r2SCAN+rVV10 predicts that a substrate-free ZrO2 film 5 cation layers thick, cut parallel to the (-111) plane of the monoclinic P21/c crystal (replacement of 3 O by 2 N at an areal density of 1 per 44 Å² on each face) (remark: not checked against measurements) has an average metal–nitrogen bond distance for surface N bonded to 4 cations of 2.14 Å, a mean net Bader charge of surface N coordinated to 4 metal atoms of -1.67 e, an average metal–oxygen bond distance for surface O bonded to 3 cations of 2.18 Å and a mean net Bader charge of surface O coordinated to 3 metal atoms of -1.35 e.
r2SCAN+rVV10 predicts that an antipolar Pbca HfO2 (001) slab in vacuum (6 cation layers) (indexed with a = 10.0 Å, b = 5.2 Å, c = 5.0 Å, 2 × (O → NH) per 52 Å² on each surface) (remark: not checked against measurements) has an average metal–nitrogen bond distance for surface N bonded to 4 cations of 2.11 Å, a mean net Bader charge of surface N coordinated to 4 metal atoms of -1.67 e, an average M–NH2 bond length for surface NH2 coordinated to 2 cations of 2.27 Å, an average q_Bader of surface NH2 bound to 2 cations of -0.61 e, an average metal–oxygen bond distance for surface O bonded to 2 cations of 1.99 Å and a mean net Bader charge of surface O coordinated to 2 metal atoms of -1.27 e.
r2SCAN+rVV10 predicts that a free-standing (010) film of 6 cation layers cut from monoclinic (P21/c) Hf0.5Zr0.5O2 (Hf and Zr in alternate planes, with 1 × (3 O replaced by 2 N) on each face per 27 Å² cell) (remark: not checked against measurements) has an average M–N_4c bond length at the higher-vacuum-level surface of 2.24 Å, a Bader charge averaged over N atoms bound to 4 cations on the face of higher vacuum level of -1.75 e, an average M–O_2c bond length at the higher-vacuum-level surface of 1.96 Å and a Bader charge averaged over O atoms bound to 2 cations on the face of higher vacuum level of -1.24 e.